Calculated properties

Within HSE06 hybrid DFT, rhombohedral InNi7S16 (R-3, #148) is found to have a calculated bandgap of 0.00 eV.